DFT results

ThIr2B2 (space group I4/mmm)
functional: DFT-r2SCAN
mean atomic volume: 15 A^3/atom

RaBa2Sb2 (space group P-3m1), temperature: 300, doping: 20
functional: r2SCAN with spin-orbit coupling
electron conductivity effective mass m*c (n = 10²⁰ cm⁻³, T = 300 K): 0.44 m_0
n-type PF_max (300 K, τ = 10 fs): 5.0 μW/(cm K²)
peak thermoelectric power factor (PF) for electrons along the most favorable axis at room temperature with a constant relaxation time of 10 fs: 5.2 μW/(cm K²)
hole conductivity effective mass m*c (p = 10²⁰ cm⁻³, T = 300 K): 0.52 m_0
p-type PF_max (300 K, τ = 10 fs): 3.8 μW/(cm K²)
(S²σ)_max for hole doping along the highest-PF axis (CRTA, τ = 10 fs, T = 300 K): 9.4 μW/(cm K²)

tetragonal CsAgCl2
functional: DFT-r2SCAN
bulk elastic modulus: 20 GPa

LiAl(SO4)2 (space group P-4)
functional: DFT-r2SCAN
net magnetic moment μ: 0.0 Bohr magnetons per atom

LiBe2BO4 (space group Pc)
functional: DFT-PBE
ρ_calc: 2.89 g/cm³
E_compound − E_competing phases: 44 meV per atom
cohesive energy Ec: 5.99 eV atom⁻¹

U5C2PS2 (space group R-3m)
functional: DFT-r2SCAN
mean atomic volume: 20 A^3/atom

CrRe2Ir2 (space group P63/mmc)
functional: DFT-r2SCAN
bulk elastic modulus: 305 GPa

CsAg2Bi (space group I41/amd)
functional: DFT-PBEsol
net magnetic moment μ: 0.0 Bohr magnetons per atom

LuBi(BO3)2 (space group P21/m)
functional: DFT-r2SCAN
ρ_calc: 7.58 g/cm³
E_compound − E_competing phases: 74 meV per atom
cohesive energy Ec: 6.19 eV atom⁻¹

RbLaBr4 (space group R-3m)
functional: HSEsol
net magnetic moment μ: 0.0 Bohr magnetons per atom

VMnNi2Sb2 (space group P-4m2)
functional: DFT-PBE
net magnetic moment μ: 1.0 Bohr magnetons per atom

Ba4Cu3TeO12 (space group R-3m)
functional: DFT-r2SCAN
largest atomic magnetic moment: 0.91 Bohr magnetons
volume magnetization μ0M: 0.00 T
lowest energy among non-FM spin configurations, referenced to FM: -20 meV per magnetic atom